[r2SCAN+rVV10] La6YBiO12 in No. 148: bulk modulus K = 126 GPa
[r2SCAN+U] Cu2Ti5O11 in No. 2: bulk modulus K = 67 GPa
[r2SCAN] ZrZnGa22As24 in No. 44: bulk modulus K = 71 GPa
[PBEsol] HfSn3 in P42/mnm: bulk modulus K = 70 GPa
[r2SCAN] PbBi6O8(SO4)3 in No. 2: bulk modulus K = 110 GPa
[r2SCAN+rVV10] AgHfF7 in P21: bulk modulus K = 40 GPa
[r2SCAN] Co2ZrO6 in Pbcn: bulk modulus K = 235 GPa
[r2SCAN] CsB4O6 in No. 147: bulk modulus K = 29 GPa
[r2SCAN] RbTa2N3 in No. 164: bulk modulus K = 170 GPa
[r2SCAN+rVV10] LiTmZrSe4 in No. 91: bulk modulus K = 49 GPa
[r2SCAN] Zr3Rh4Si4 in No. 71: bulk modulus K = 198 GPa
[PBEsol] Pd3Pb in Pm-3m: bulk modulus K = 160 GPa
[r2SCAN] CaScHf3N5 in No. 12: bulk modulus K = 222 GPa
[r2SCAN] Cu3FeS4 in No. 121: bulk modulus K = 85 GPa
[r2SCAN+U] MoO2 in No. 60: bulk modulus K = 238 GPa
[r2SCAN] Sr8Al12SnO24 in No. 221: bulk modulus K = 87 GPa
[r2SCAN] Fe2GaB2 in No. 141: bulk modulus K = 228 GPa
[r2SCAN] CuAu2 in No. 139: bulk modulus K = 154 GPa
[r2SCAN+rVV10] Tl2YSb4O12Cl in No. 163: bulk modulus K = 50 GPa
[r2SCAN] VMnSi4 in P6422: bulk modulus K = 206 GPa
[r2SCAN+rVV10] Ba3Al2As4 in No. 15: bulk modulus K = 45 GPa
[r2SCAN+rVV10] half-Heusler TaFeSb: bulk modulus K = 195 GPa
[r2SCAN] MgPtO2(OH)2 in No. 176: bulk modulus K = 56 GPa
[r2SCAN+rVV10] HfI2Cl2 in P2/c: bulk modulus K = 12 GPa